First-principles data

Within PBEsol+DMFT, CdI2-type nickel dioxide is found to have a largest lasting moment of a d shell in the paramagnet of 0.000 μB and a largest instantaneous moment of a d shell of 1.195 μB.
orthorhombic V3GeO8 (Immm, #71) was studied in PBEsol+DMFT, where its largest lasting moment of a d shell in the paramagnet equals 1.012 μB and its largest instantaneous moment of a d shell equals 1.540 μB.
Within PBEsol+DMFT, Cd substituting for Mn (site 2 of 2) in CaMn2SnO6 (R3) (1 in 8) is found to have a largest lasting moment of a d shell in the paramagnet of 4.813 μB and a largest instantaneous moment of a d shell of 4.832 μB.
The (10-10) surface of MnCo (P-3m1) (4.2 Å film) was studied in PBEsol+DMFT, where its largest lasting moment of a d shell in the paramagnet equals 2.142 μB and its largest instantaneous moment of a d shell equals 2.843 μB.
Within PBEsol+DMFT, V_Pd (q = 0) (next to 4 Hf and 8 Pd) in tetragonal HfFePd6 (P4/mmm, #123) (32 atoms per supercell) is found to have a largest lasting moment of a d shell in the paramagnet of 2.964 μB and a largest instantaneous moment of a d shell of 3.064 μB.
Within PBEsol+DMFT, Pd_Cu in chalcopyrite-type CuPN2 (substituted fraction x = 1/16) is found to have a largest lasting moment of a d shell in the paramagnet of 0.726 μB and a largest instantaneous moment of a d shell of 0.951 μB.
Cl substituting for O (site 1 of 4) in Cu2As2O7 (C2/c) (1 in 28) was studied in PBEsol+DMFT (remark: not the ground state; doubtful: the run may have ended in a false, metastable or unconverged electronic or spin state), where its largest lasting moment of a d shell in the paramagnet equals 0.965 μB and its largest instantaneous moment of a d shell equals 0.993 μB.
Ge_Mn (5-fold site) in tetragonal manganese(II) nitride (Mn3N2) (P4/mmm, #123) (substituted fraction x = 1/24) was studied in PBEsol+DMFT, where its largest lasting moment of a d shell in the paramagnet equals 4.435 μB and its largest instantaneous moment of a d shell equals 4.503 μB.
Within PBEsol+DMFT, Al_Fe (q = 0) in cubic NbMnFeAl (F-43m, #216) (32 atoms per supercell) is found to have a largest lasting moment of a d shell in the paramagnet of 0.855 μB and a largest instantaneous moment of a d shell of 2.034 μB.
Within PBEsol+DMFT, V_Co (q = 0) (site 1 of 3) in hexagonal Co7Pd (P-6m2, #187) (24 atoms per supercell) is found to have a largest lasting moment of a d shell in the paramagnet of 1.063 μB and a largest instantaneous moment of a d shell of 1.708 μB.
Within PBEsol+DMFT, hexagonal Zr6FeSn2 (P-62m, #189) is found to have a largest lasting moment of a d shell in the paramagnet of 0.296 μB, a largest instantaneous moment of a d shell of 1.791 μB and a mass enhancement of the quasiparticles of 1.064.
orthorhombic Ca3VN3 (Cmcm, #63) was studied in PBEsol+DMFT, where its largest lasting moment of a d shell in the paramagnet equals 0.053 μB and its largest instantaneous moment of a d shell equals 1.516 μB.
Within PBEsol+DMFT, a (100)-oriented film of MnGe4Se5 (~9 Å thick, outermost Ge replaced by Sn) is found to have a largest lasting moment of a d shell in the paramagnet of 4.777 μB and a largest instantaneous moment of a d shell of 4.802 μB.
A (001) film of ErTiGe (about 8 Å thick, with Gd for the outermost Er) was studied in PBEsol+DMFT, where its largest lasting moment of a d shell in the paramagnet equals 0.399 μB, its largest instantaneous moment of a d shell equals 1.656 μB and its mass enhancement of the quasiparticles equals 1.411.
PdCoGe (P-62m) was studied in PBEsol+DMFT (remark: not the ground state), where its largest lasting moment of a d shell in the paramagnet equals 0.870 μB and its largest instantaneous moment of a d shell equals 1.578 μB.
Within PBEsol+DMFT, V_Nb (q = 0) (next to 6 N) in hexagonal TaNb3C2N2 (P-6m2, #187) (32 atoms per supercell) is found to have a largest lasting moment of a d shell in the paramagnet of 0.082 μB and a largest instantaneous moment of a d shell of 1.627 μB.